* low-density a-InGaZnO<sub>4</sub> model with ρ = 4.75 g·cm⁻³, O atom (bonded to 3 In; 3.38 Å from the defect) at interstitial H (charge +1; as a hydroxyl; nearest metals In at 2.7 Å, In at 2.8 Å, Zn at 2.9 Å, In at 3.2 Å and In at 3.6 Å): LAK on r2SCAN geometries (remark: such values missed their lab check; a learned potential made the glass; includes a lasting rearrangement of the glass; the sign means little, as η is near 1) oxygen-17 quadrupolar coupling C_Q -3.66 MHz